Formula & System & Theory & Remark & Lattice thermal conductivity at 300 K (free paths limited by boundaries to 20 nm) [W/(m K)] & Lattice thermal conductivity at 300 K (free paths limited by boundaries to 100 nm) [W/(m K)] & Lattice thermal conductivity at 300 K (free paths limited by boundaries to 1000 nm) [W/(m K)] \\
\hline
4H-silicon carbide & Cu_{C}, 4H, C(k) site, q = +3, off-center Cu, no phonon-carrier scattering, n_def = 1×10²⁰ cm⁻³, orientational average & PBEsol (partly with r2SCAN force constants) + T-matrix and Boltzmann transport & the same calculation in r2SCAN missed its lab check on dopants that give free carriers; the defect's scattering is probably a little low; may not be converged in the phonon mesh; from a small supercell, whose images affect the defect strongly & 22.2 & 43.8 & 69.7 \\